{"compound": "alpha-WB", "space_group": "I41/amd", "system": "(100) surface, 7.8 Å film", "method": "r²SCAN+SOC", "remark": "doubtful: it includes the strain energy of another functional's geometry", "surface energy γ [J/m²]": 3.8}
{"compound": "CaFeC", "space_group": "No. 129", "method": "r²SCAN", "ΔEf [eV/atom]": 0.0}
{"compound": "La6AsP2Se3", "space_group": "No. 12", "system": "neutral helium in an interstitial position, 36-atom cell, chemical potentials of the pure elements", "method": "r²SCAN", "E_f [eV]": 1.2}
{"compound": "V4Mo4Cr", "space_group": "I4/mmm", "method": "MACE-MPA-0 (machine-learned potential)", "ΔEf [eV/atom]": -0.1}